Computed values

Compound, Space group, Theory, Remark, Energy relative to the composition-weighted average of SrCaAg₆ and SrCaMg₆ in their Pmm2 forms [meV/atom]
monoclinic SrCaMg₅Ag, "Pm, #6", DFT-PBEsol, doubtful: the cell and its end members may not have kept one structure, -26.85